When a random distribution of Zr on the Al sublattice of Zr4Al3 [P6/mmm, hexagonal] (6.2 defects per 100 lattice sites, i.e. 14% of the Al sublattice) is calculated with PBEsol, the typical Al–Al nearest-neighbor distance is 2.69 Å, the typical nearest-neighbor distance from Al to Zr is 2.88 Å and the typical Zr–Zr nearest-neighbor distance is 2.93 Å.